Simulation summary

a-TiO2 with an OH site density of 4.1 sites/nm², TiCl4 adsorbed, cell footprint 1.46 nm² / HSE06-D3(BJ)//r2SCAN+rVV10 (remark: not checked against measurements; one patch of a glass that a learned potential made; the adsorbed molecule has a nearly broken bond) / molecular adsorption energy, E(surface + molecule) − E(surface) − E(molecule): -1.80 eV
single gas-phase pair of neutral Li and Si atoms, vs. Ecm, classical scattering on the repulsive part of V(r), lowest state found / scalar-relativistic r2SCAN (remark: not checked against measurements) / momentum-transport cross section for collisions at 100 eV: 1.36 Å² / momentum-transport cross section for collisions at 300 eV: 0.650 Å² / momentum-transport cross section for collisions at 1000 eV: 0.219 Å² / momentum-transport cross section for collisions at 3000 eV: 0.0659 Å²
aqueous conversion of [Fe(C6H5N3)(H2O)5]²⁺ (octahedral, quintet, ligand bound by 1 ring N, protonated at ring N) to [Fe(C6H5N3)(H2O)4]²⁺ (trigonal bipyramidal, quintet, ligand bound by 1 ring N, protonated at ring N), balanced by liquid water; ligand, in any protonation state: benzotriazole / r2SCAN-D4/SMD//B3LYP-D4 with no outer waters (remark: not checked against measurements) / standard-state Gibbs free energy change (25 °C): 17.5 kJ/mol
Ru (0001), bare, reaction Hf(NMe2)4 → Hf(NMe2)3* + NMe2* (Hf(NMe2)4 = tetrakis(dimethylamido)hafnium) at a full inhibitor layer of trimethylamine (bound by NMe3 → C3H8N* + ½ H2; 3.2 per nm²), less one molecule per cell,, A = 1.57 nm², P = 10 Pa / transition-state theory on r2SCAN+rVV10 (remark: not checked against measurements; from a constrained structure, not a true saddle; the inhibitors move aside, over an unknown barrier; the product can fall back, so it assumes a further step that takes 1 s; with estimated vibrations) / log10 of the site-normalized net reaction rate in s⁻¹ at 150 °C, with competing channels neglected: -8.4 / log10 of the site-normalized net reaction rate in s⁻¹ at 250 °C, with competing channels neglected: -10.6 / log10 of the site-normalized net reaction rate in s⁻¹ at 350 °C, with competing channels neglected: -12.1
alpha-Ge, bismuth–vacancy pair (E center) (Bi(Ge)–V(Ge)), M_tot = 1 μ_B at q = -2, M_tot = 0 μ_B at q = -3 / r²SCAN (remark: depends on the cell's size; one charge would lose its carrier to a band; such barriers missed their lab check, and real ones can be far lower) / classical electron capture barrier at charge -2 from the configuration coordinate diagram: 0.02 eV / Marcus barrier for conduction-band electron capture by the -2 charge state: 0.02 eV / Marcus hole-capture barrier, q = -3: 1.74 eV
single N-for-O substitution in an amorphous oxide with cation composition In:Ga:Zn = 1:3:2, fourfold-coordinated O site, originally 1.85 Å from Ga, 2.06 and 2.12 Å from two In, 2.47 Å from Zn / r²SCAN (remark: a learned potential made the glass; not checked against measurements, and a related check on crystals missed; a single hole may be bound too weakly; one site in one model) / effective correlation energy U_eff: 0.92 eV
cluster of 6 In atoms on a MoS2 monolayer, putative global minimum, unreacted with the surface / r2SCAN+rVV10 (remark: this method missed its lab check; a larger cell may hold a lower, longer shape; the program warned about an electronic state) / single-atom removal energy, referenced to an isolated adatom on the surface: 0.87 eV
bare monoclinic HfO2(-111), one impact of a neutral 50 eV Ar atom, incident along the normal, aimed at a point 0.1 Å from the highest Hf atom, on a line that passes 1.69 Å from O at the top and 0.10 Å from Hf 0.9 Å below the top, slab at 0 K, depths below the host's highest atom, negative above it / r2SCAN molecular dynamics (remark: the pseudopotentials make the closest collision's repulsion too high; one trajectory, not a mean) / kinetic energy of the substrate at t = 26.8 fs: 22.41 eV / kinetic energy of the substrate at t = 33.8 fs: 24.97 eV / kinetic energy of the substrate at t = 40.2 fs: 22.74 eV / kinetic energy of the substrate at t = 46.5 fs: 20.69 eV / kinetic energy of the substrate at t = 89 fs: 10.96 eV / kinetic energy of the substrate at t = 507.9 fs: 9.45 eV
InGaZnO4 (amorphous, quench rate = 3 K/ps), O atom (bonded to 1 In and 2 Ga; 2.76 Å from the defect) at interstitial H (charge -1; as H on metal; nearest metals In at 1.8 Å, Ga at 2.7 Å, Zn at 2.9 Å, Ga at 2.9 Å and In at 2.9 Å) / r²SCAN (remark: not checked against measurements; a learned potential made the glass; usually not the lowest form at this charge; includes a lasting rearrangement of the glass; without the cell's charged background, about 0.2 eV higher per unit of positive charge; with the core hole its sign may differ) / initial-state ΔBE(O 1s) vs. the O mean in the defect-free film: 0.36 eV / defect-induced initial-state shift in the O 1s binding energy of the same atom: -0.09 eV
wurtzite ZnO, lithium substituting for zinc (Li(Zn)), -1 charge state, excluding phonon scattering by free carriers, isotropic average / PBEsol (partly with r2SCAN force constants) + T-matrix and Boltzmann transport (remark: the same calculation in r2SCAN missed its lab check on dopants that give free carriers; the defect's scattering is probably a little low) / κph (T = 300 K, n_def = 1 × 10¹⁷ cm⁻³): 46.4 W/(m K) / 300 K lattice thermal conductivity at a defect density of 1E18 cm-3: 46.3 W/(m K) / κL at room temperature with 1 × 10¹⁹ defects/cm³: 45.3 W/(m K) / κ_latt(300 K) at a defect concentration of 1×10²⁰ cm⁻³: 38.2 W/(m K) / kL (300 K, defect conc. 1e21 cm⁻³): 19.5 W/(m K)
Cu(acac)2 adsorbed on Al-terminated θ-CuAl2(001) precovered with 21.9 Cu per nm², 1.83 nm² cell, acac: acetylacetonate / RPBE//rev-vdW-DF2 (remark: the same calculation in rev-vdW-DF2 missed its lab check on clean surfaces; the surface itself rearranges; the layer rearranges into a lower form than its reference; an adsorbed state may be short-lived; it may split as it lands; a bond is so stretched that an adsorbate may be little more than its pieces; the layer is metastable) / change in adsorption energy relative to the clean surface (positive = weaker binding): 1.22 eV
the gas-phase dissociative electron attachment e⁻ + TiH3Cl → TiH3 + Cl⁻ / CCSD(T)//ωB97X-D3(BJ) (remark: not checked against measurements) / 0 K thermochemical threshold energy: 1.04 eV
O2 as a molecular interstitial in an amorphous Ga2O3 matrix, at the edge of a void, where it stays an S = 1 O2 molecule at net charge 0, neither O attached to a metal, electron chemical potential at the CBM, O2 gas reservoir / HISS (remark: a learned potential made the glass; not checked against measurements, and a related check on crystals missed; without dispersion; one site in one model) / defect formation energy, q = 0: 0.42 eV / defect formation energy, q = -1: -1.07 eV / defect formation energy, q = -2: -2.65 eV
substrate-free Hf0.5Zr0.5O2 film 6 cation layers thick, cut parallel to the (010) plane of the monoclinic P21/c crystal, ordering: alternating Hf/Zr planes, in-plane lattice: relaxed, areas: as cut, adsorbates: none / r2SCAN+rVV10 (remark: not checked against measurements) / magnitude of the lateral cation–anion polar displacement at the film's mid-thickness: 0.042 Å / magnitude of the out-of-plane cation off-centering relative to the anions at the slab center: 0.005 Å
gas-phase bond fission of MoO2ClBr yielding MoOClBr + O / ωB97M-V//ωB97X-D3(BJ) (remark: not checked against measurements; unsure, as CCSD(T) disagrees) / bond cleavage energy at 0 K: 5.73 eV
B-O bond cleavage in BF2-OSi(OH)3 (a borosilicate glass cluster model) by F⁻ in aqueous solution, associative pathway, 3 additional explicit waters, etchant concentration 1 mol/L / PBE0-D3(BJ)/SMD//B3LYP-D4 (remark: this method missed its lab check; no saddle was found, so a constrained structure stands in for it; in ωB97M-V/SMD it lies below a neighboring minimum, so is no barrier from that side) / Gibbs free energy of the first transition state (B-O bond formation) relative to the separated reactants at 25 °C: 8.3 kJ/mol
amorphous mixed oxide of indium, gallium and zinc in the atomic proportions 1:3:6, In atom (with a share of the trapped electrons; neighbours O at 2.06, 2.11 and 2.41 Å; nearest metal Zn at 2.57 Å; 2.63 Å from the defect) at interstitial H (charge -1; as a hydroxyl; nearest metals Zn at 2.4 Å, Zn at 2.4 Å, In at 2.6 Å, Zn at 2.7 Å and Zn at 2.7 Å) / r²SCAN (remark: not checked against measurements; a learned potential made the glass; metals trap two of the electrons, and in HSE06 such forms are almost never as stable as charge +1; without the cell's charged background, about 0.2 eV higher per unit of positive charge; with the core hole its sign may differ) / initial-state ΔBE(In 1s) vs. the In mean in the defect-free film: 0.17 eV / defect-induced initial-state shift in the In 1s binding energy of the same atom: -0.29 eV
an adlayer of CH3 on Ir(111), 1.03 nm² cell / RPBE//rev-vdW-DF2 (remark: at best metastable in rev-vdW-DF2; a forced packing, past saturation) / E_ads per adsorbate at 13.6 nm⁻² (average, negative = bound): -0.14 eV
amorphous In-Zn-O with In:Zn = 5:1, O atom (neighbours In at 2.15 Å (which has 5 O), In at 2.19 Å (5 O), In at 2.23 Å (5 O), In at 2.62 Å (5 O); 1.94 Å from the defect) at an O vacancy (charge 0; the missing O was bonded to 4 In; nearest metals In at 2.0 Å, In at 2.1 Å, In at 2.3 Å, In at 2.4 Å and In at 3.5 Å) / HSE06 ΔSCF on r2SCAN geometries (remark: not checked against measurements; a learned potential made the glass; it may ionize in a larger cell) / O 1s XPS binding energy shift vs. the mean over O atoms in the defect-free film: 0.15 eV
Q³ α-cristobalite SiO2(101) surface (4.9 SiOH nm⁻²), band of the Si-O stretch of OH bonded to Si (mixed with the motion of the slab's own bonds; one mode per cell) at the reacting site after the step O-H* + GaMe3 → O-GaMe2* + CH4, cell covering 1.6 square nanometres / rev-vdW-DF2 (remark: the product may have lower forms) / average length of the stretching bonds: 1.642 Å
GaSb-I, sulfur substituting for antimony (S(Sb)), chemical potentials referenced to the elemental phases / r2SCAN+rVV10 with HSE06 band edges (remark: an unsure finite-size correction; not checked against measurements) / formation energy with the Fermi level at midgap: 0.06 eV / lowest-formation-energy charge state at midgap: 1 e
clean (111) surface of bixbyite In2O3, reaction InCl3* + NH3(g) → InCl3(NH3)* at a top In atom (originally bonded to 5 O), simulation cell with a 1.78 nm² cross-section parallel to the surface / RPBE//r2SCAN+rVV10 (remark: not checked against measurements; a state may be metastable; the last uptake includes an O atom's return to its site) / ligand uptake energy (negative = exothermic): -1.31 eV
gas-phase dissociative electron attachment e⁻ + Zn(iPr) → Zn + iPr⁻ / CCSD(T)//ωB97X-D3(BJ) (remark: not checked against measurements) / 0 K thermochemical threshold energy: 0.65 eV
gaseous InH3(NH3)⁺, doublet, in loosely held pieces, cation of: amminetrihydridoindium / ωB97X-D3(BJ) / zero-point energy correction: 1.628 eV / minimum harmonic frequency ω_min: 38 1/cm / highest harmonic vibrational frequency: 3543 1/cm